Computed values

| Crystal | Functional | Remark | Band offset VBM(film) − VBM(substrate) [eV] | Band offset CBM(film) − CBM(substrate) [eV] |
|---|---|---|---|---|
| Si$_{3}$Ge(112) [diamond structure (110)]/ZnGeAs$_{2}$(110) junction | HSE | not checked against measurements | -0.05 | -0.25 |
| AlGa$_{3}$N$_{4}$(010) [wurtzite (11-20)]/ZnSe(110) junction | r2SCAN+rVV10 with HSE06 band edges | - | -0.58 | 0.81 |